crystal, case, theory, remark, stable defect charge state q from VBM to CBM of Si [e]
an O vacancy with added 2 F near the interface of La-doped HfO2/SiO2 on Si(001), "0.2 Å into the amorphous HfO2 from interface 2, the first interface of SiO2 with HfO2", HSE, one site in one model; shallow levels aren't counted, 0.00